First-principles data

| Formula | System | Theory | Remark | Result |
|---|---|---|---|---|
| Ni(CH2CHCH2)2* dissociation into Ni(CH2CHCH2)* and CH2CHCH2* on the Ni/Si-terminated NiSi(111) surface | - | r2SCAN+rVV10//rev-vdW-DF2 | the same calculation in rev-vdW-DF2 missed its lab check | forward barrier E_a,fwd, referenced to the adsorbed reactant 0.63 eV; apparent activation energy relative to the gas-phase reactant -2.93 eV |
| the reaction SiHF* → SiH* + F* on Si-terminated C49-TiSi2(021) (axes a < c < b) | - | r2SCAN+rVV10//rev-vdW-DF2 | the same calculation in rev-vdW-DF2 missed its lab check | forward barrier E_a,fwd, referenced to the adsorbed reactant 0.72 eV |
| Al(N(CH3)2)F* → Al(N(CH3)2)* + F* on the Al/Ir-terminated IrAl(110) surface | - | optB88-vdW//rev-vdW-DF2 | the same calculation in rev-vdW-DF2 missed its lab check | forward barrier E_a,fwd, referenced to the adsorbed reactant 1.27 eV |
| CH3CH(ads) → CH3(ads) + CH(ads) on RhSi(011) with Si termination, MnP structure type, axes b < a < c | - | optB88-vdW//rev-vdW-DF2 | the same calculation in rev-vdW-DF2 missed its lab check | forward barrier E_a,fwd, referenced to the adsorbed reactant 2.09 eV |
| loss of one F atom from adsorbed Rh(C2H5)F2 to the Al/Rh-terminated RhAl(110) surface, leaving Rh(C2H5)F* and F* | - | r2SCAN+rVV10//rev-vdW-DF2 | the same calculation in rev-vdW-DF2 missed its lab check | forward barrier E_a,fwd, referenced to the adsorbed reactant 0.56 eV |
| splitting of CHOH* into CH* and OH* on the NbSi2(10-12) surface with silicon as the outermost layer | - | rev-vdW-DF2 | this method missed its lab check; the surface itself rearranges | forward barrier E_a,fwd, referenced to the adsorbed reactant 0.57 eV |
| reaction Cu(hfac)2* → Cu(CF3C(O)CC(CF3)O)(hfac)* + H* on Al-terminated θ-CuAl2(001) precovered with 15.9 Al per nm² | 1.83 nm² cell, hfac: hexafluoroacetylacetonate | rev-vdW-DF2 | this method missed its lab check on clean surfaces' barriers; it may split as it lands; only an estimate, as no saddle converged | forward barrier E_a,fwd, referenced to the adsorbed reactant 2.37 eV |
| splitting of Si3H8* into SiH3SiH2* and SiH3* on the TaSi2(10-12) surface with silicon as the outermost layer | - | r2SCAN+rVV10//rev-vdW-DF2 | the same calculation in rev-vdW-DF2 missed its lab check; the barrier may be too low, as DFT didn't follow the whole path; it probably has a faster way to split; an earlier saddle may be higher; the top lies below the separated reactants or products | forward barrier E_a,fwd, referenced to the adsorbed reactant -0.16 eV; apparent activation energy relative to the gas-phase reactant -1.38 eV |